reaction (CH3)2NNH2* → N(CH3)2* + NH2* on Rh(111) precovered with 1.9 (EtCp) per nm², 1.57 nm² of surface per periodic cell | harmonic transition-state theory on optB88-vdW//rev-vdW-DF2 (remark: the same calculation in rev-vdW-DF2 missed its lab check on clean surfaces' barriers; any barrier to entering the layer is left out; may be too fast, as any rise to the separated fragments isn't counted) | log10(reaction probability per collision from the gas) at 300 °C, site blocking by the layer ignored: 0.0
H loss from AlH(CH<sub>3</sub>)<sub>2</sub>* to give Al(CH<sub>3</sub>)<sub>2</sub>* and H* on the Al-terminated (110) facet of Al<sub>3</sub>Ta already carrying 8.6 Cl adatoms per nm², A = 1.4 nm² | harmonic transition-state theory on r2SCAN+rVV10//rev-vdW-DF2 (remark: the same calculation in rev-vdW-DF2 missed its lab check on clean surfaces' barriers; the layer has a lower arrangement that the search missed; the surface itself rearranges; counts from the reactant's rearranged layer; may include a further rebuilding of the surface; the barrier may be too low, as DFT didn't follow the whole path) | log10(reaction probability per collision from the gas) at 300 °C, site blocking by the layer ignored: 0.0
elementary step Ru(dmbd)(CO)<sub>3</sub>* → Ru(CH<sub>3</sub>C(CH)C(CH<sub>2</sub>)CH<sub>3</sub>)(CO)<sub>3</sub>* + H* on NH-precovered Ru(0001) (7.5 NH/nm²), 1.59 nm² cell, dmbd: 2,3-dimethylbutadiene | harmonic transition-state theory on rev-vdW-DF2 (remark: this method missed its lab check on clean surfaces' barriers; the layer has a lower arrangement that the search missed; may be too fast, as any rise to the separated fragments isn't counted) | log10(reaction probability per collision from the gas) at 300 °C, site blocking by the layer ignored: 0.0
reaction MoH2Cp2* → MoH2(cyclo[CCHCHCHCH])(Cp)* + H* on Si-terminated tetragonal MoSi2(112) precovered with 4.8 I per nm², A = 1.65 nm² | harmonic transition-state theory on r2SCAN+rVV10//rev-vdW-DF2 (remark: the same calculation in rev-vdW-DF2 missed its lab check on clean surfaces' barriers; the surface itself rearranges; the layer rearranges into a higher form than its reference, and a lower one may exist; any barrier to entering the layer is left out; may be too fast, as any rise to the separated fragments isn't counted) | log10(reaction probability per collision from the gas) at 300 °C, site blocking by the layer ignored: -3.7
N<sub>2</sub>H<sub>4</sub>(ads) → 2 NH<sub>2</sub>(ads) on Mo(321) with 6.3 preadsorbed Br atoms per nm², A = 1.11 nm² | harmonic transition-state theory on optB88-vdW//rev-vdW-DF2 (remark: the same calculation in rev-vdW-DF2 missed its lab check on clean surfaces' barriers; any barrier to entering the layer is left out) | log10(reaction probability per collision from the gas) at 300 °C, site blocking by the layer ignored: 0.0
reaction Ni(tmeda)Cl2* → Ni(CH3N(CH3)CH2CHN(CH3)CH3)Cl2* + H* on Al/Ni-terminated NiAl(110) precovered with 21.9 Ni per nm², 1.64 nm² cell, tmeda: tetramethylethylenediamine | harmonic transition-state theory on optB88-vdW//rev-vdW-DF2 (remark: the same calculation in rev-vdW-DF2 missed its lab check on clean surfaces' barriers; the barrier may be too low, as DFT didn't follow the whole path; may be too fast, as any rise to the separated fragments isn't counted) | log10 of the reaction probability per gas-surface collision at 300 °C: 0.0
reaction Ir(C2H4)2(acac)* → Ir(C2H4)(acac)* + C2H4* on Ir(111) precovered with 5.0 C2H5 per nm², 1.61 nm² cell, acac: acetylacetonate | harmonic transition-state theory on RPBE//rev-vdW-DF2 (remark: any barrier to entering the layer is left out; DFT didn't follow the whole path; may be too fast, as any rise to the separated fragments isn't counted) | log10(reaction probability per collision from the gas) at 300 °C, site blocking by the layer ignored: -41.8
SiH<sub>3</sub>CH<sub>3</sub>* dissociation to CH<sub>3</sub>* and SiH<sub>3</sub>* on the Si-terminated TaSi<sub>2</sub>(10-12) surface at a precoverage of 7.9 Br nm⁻², A = 1.53 nm² | harmonic transition-state theory on r2SCAN+rVV10//rev-vdW-DF2 (remark: the same calculation in rev-vdW-DF2 missed its lab check on clean surfaces' barriers; the layer has a lower arrangement that the search missed; the surface itself rearranges; the layer rearranges into a higher form than its reference, and a lower one may exist; may include a further rebuilding of the surface) | log10(reaction probability per collision from the gas) at 300 °C, site blocking by the layer ignored: -38.7
SiH<sub>2</sub>Cl<sub>2</sub>* → SiHCl<sub>2</sub>* + H* on O-precovered, Si-terminated tetragonal WSi<sub>2</sub>(112) (14.5 O/nm²), A = 1.24 nm² | harmonic transition-state theory on RPBE//rev-vdW-DF2 (remark: the layer has a lower arrangement that the search missed; the barrier may be too high, as the path starts above the reactants' lowest state; the surface itself rearranges; the layer rearranges into a higher form than its reference, and a lower one may exist; may include a further rebuilding of the surface) | log10(reaction probability per collision from the gas) at 300 °C, site blocking by the layer ignored: -31.1
surface reaction CoCl<sub>2</sub>(ads) → CoCl(ads) + Cl(ads) on Co/Si-terminated CoSi(100) with 13.7 Si adatoms per nm², A = 1.17 nm² | harmonic transition-state theory on r2SCAN+rVV10//rev-vdW-DF2 (remark: the same calculation in rev-vdW-DF2 missed its lab check on clean surfaces' barriers; the saddle has no imaginary mode on a rigid slab; the slab's lower magnetic state isn't used) | log10 of the reaction probability per gas-surface collision at 300 °C: 0.0
reaction AlH3(N(CH3)3)* → AlH3* + N(CH3)3* on Al/Sc-terminated Al3Sc(111) precovered with 6.9 Cl per nm², A = 1.16 nm² | harmonic transition-state theory on RPBE//rev-vdW-DF2 (remark: only an estimate, as no saddle converged; may be too fast, as any rise to the separated fragments isn't counted) | log10(reaction probability per collision from the gas) at 300 °C, site blocking by the layer ignored: -7.7
the reaction Ti(N(CH3)2)2Cl2* → Ti(N(CH3)2)2Cl* + Cl* on Al-terminated Al3Ti(110) precovered with 2.9 N(CH3)2 per nm², 1.4 nm² cell | harmonic transition-state theory on rev-vdW-DF2 (remark: this method missed its lab check on clean surfaces' barriers; the barrier may be too high, as the path starts above the reactants' lowest state; the program warned about an electronic state; the layer rearranges into a higher form than its reference, and a lower one may exist; may be too fast, as any rise to the separated fragments isn't counted) | log10(reaction probability per collision from the gas) at 300 °C, site blocking by the layer ignored: -10.0
the reaction HCN* → CH* + N* on Si-terminated NbSi2(10-12) precovered with 2.0 N per nm², 1.53 nm² cell | harmonic transition-state theory on optB88-vdW//rev-vdW-DF2 (remark: the same calculation in rev-vdW-DF2 missed its lab check on clean surfaces' barriers; the surface itself rearranges; the search may have missed a lower arrangement of the layer; any barrier to entering the layer is left out) | log10(reaction probability per collision from the gas) at 300 °C, site blocking by the layer ignored: 0.0
reaction SiH3CH3* → CH3* + SiH3* on Si-terminated CoSi2(111) precovered with 4.0 (Cp) per nm², A = 1.49 nm² | harmonic transition-state theory on RPBE//rev-vdW-DF2 (remark: the layer has a lower arrangement that the search missed; the barrier may be too high, as the path starts above the reactants' lowest state; a structure isn't fully relaxed; the barrier may be too low, as DFT didn't follow the whole path) | log10(reaction probability per collision from the gas) at 300 °C, site blocking by the layer ignored: -30.3
reaction Cu(P(CH3)3)(acac)* → Cu(P(CH3)3)* + acac* on Al-terminated θ-CuAl2(001) precovered with 8.2 O per nm², 1.83 nm² cell, acac: acetylacetonate | harmonic transition-state theory on rev-vdW-DF2 (remark: this method missed its lab check on clean surfaces' barriers; the layer has a lower arrangement that the search missed; the saddle has no imaginary mode on a rigid slab; the surface itself rearranges; counts from the reactant's rearranged layer; the search may have missed a lower arrangement of the layer; any barrier to entering the layer is left out; the saddle is mainly another motion than the bond's breaking) | log10(reaction probability per collision from the gas) at 300 °C, site blocking by the layer ignored: 0.0
the reaction AlCl2F* → AlCl2* + F* on Al/Ir-terminated IrAl(110) precovered with 11.7 F per nm², 1.02 nm² cell | harmonic transition-state theory on RPBE//rev-vdW-DF2 (remark: the layer has a lower arrangement that the search missed; the surface itself rearranges; the layer rearranges into a higher form than its reference, and a lower one may exist; may include a further rebuilding of the surface; any barrier to entering the layer is left out; only an estimate, as no saddle converged; may be too fast, as any rise to the separated fragments isn't counted) | log10(reaction probability per collision from the gas) at 300 °C, site blocking by the layer ignored: -15.9
loss of CH3CH(CH2)CH3 from Al(CH3CH(CH2)CH3)2(EtCp)* to give Al(CH3CH(CH2)CH3)(EtCp)* and CH3CH(CH2)CH3* on the mixed Al/Ru termination of RuAl(110) | harmonic transition-state theory on r2SCAN+rVV10//rev-vdW-DF2 (remark: the same calculation in rev-vdW-DF2 missed its lab check on barriers; the slab's lower magnetic state isn't used) | log10 of the reaction probability per gas-surface collision at 300 °C: 0.0
the reaction NiCp(NO)* → Ni(cyclo[CCHCHCHCH])(NO)* + H* on Si-terminated NiSi2(111) precovered with 7.8 Cl per nm², 1.15 nm² cell | harmonic transition-state theory on rev-vdW-DF2 (remark: this method missed its lab check on clean surfaces' barriers; the surface itself rearranges; the layer rearranges into a higher form than its reference, and a lower one may exist; any barrier to entering the layer is left out; may be too fast, as any rise to the separated fragments isn't counted) | log10(reaction probability per collision from the gas) at 300 °C, site blocking by the layer ignored: -20.4
SiH<sub>2</sub>Cl<sub>2</sub>* → SiHCl<sub>2</sub>* + H* on the Si-terminated Mo<sub>3</sub>Si(110) surface with 3.0 CO/nm² preadsorbed, A = 1.35 nm² | harmonic transition-state theory on RPBE//rev-vdW-DF2 | log10(reaction probability per collision from the gas) at 300 °C, site blocking by the layer ignored: -0.4
elementary step Pt(CH<sub>2</sub>CHCH<sub>2</sub>)<sub>2</sub>* → Pt(CH<sub>2</sub>CHCH<sub>2</sub>)(CH<sub>2</sub>CHCH)* + H* on the Pt-precovered (17.7 per nm²) Si-terminated PtSi(011) surface, axes b < a < c, A = 1.58 nm² | harmonic transition-state theory on RPBE//rev-vdW-DF2 (remark: DFT didn't follow the whole path; may be too fast, as any rise to the separated fragments isn't counted) | log10 of the reaction probability per gas-surface collision at 300 °C: -3.5
surface step Ni(CH<sub>2</sub>CHCH<sub>2</sub>)<sub>2</sub>(ads) → Ni(CH<sub>2</sub>CHCH<sub>2</sub>)(ads) + CH<sub>2</sub>CHCH<sub>2</sub>(ads) on Ni/Si-terminated NiSi(111) with a preadsorbed N(CH<sub>3</sub>)<sub>2</sub> coverage of 2.6 nm⁻², A = 1.16 nm² | harmonic transition-state theory on optB88-vdW//rev-vdW-DF2 (remark: the same calculation in rev-vdW-DF2 missed its lab check on clean surfaces' barriers; the layer rearranges into a higher form than its reference, and a lower one may exist; any barrier to entering the layer is left out; no saddle was found on the path; may be too fast, as any rise to the separated fragments isn't counted) | log10(reaction probability per collision from the gas) at 300 °C, site blocking by the layer ignored: 0.0
the reaction SiH3Cl* → SiH2Cl* + H* on Si-terminated IrSi(011) (axes b < a < c) precovered with 5.1 F per nm², 1.57 nm² cell | harmonic transition-state theory on RPBE//rev-vdW-DF2 (remark: any barrier to entering the layer is left out) | log10(reaction probability per collision from the gas) at 300 °C, site blocking by the layer ignored: -7.1